An O atom (bonded to 1 In and 2 Ga at 1.84 to 2.15 Å) in InGaZnO$_4$ (amorphous, quench rate = 3 K/ps) (defect-free, quenched sample 2) was studied in HSE06 on r²SCAN geometries (remark: such values missed their lab check; a learned potential made the glass), where its ¹⁷O QCC (C_Q) equals 5.31 MHz.